DFT results

## baddeleyite-type HfO2, Nb_Hf–In_Hf center, charge -1, spin 1/2, about C1 symmetry, nucleus: Hf with 7 O at 2.04 to 2.24 Å, 4.05 Å from the atom with the most spin
PBEsol on HSE06 geometries results
remark: hardly checked against measurements for such a metal; the isotropic part lacks core polarization
isotropic component of the ¹⁷⁷Hf hyperfine tensor: 5.93 MHz
dipolar ¹⁷⁷Hf hyperfine coupling constant T (A∥ = a_iso + 2T): 0.61 MHz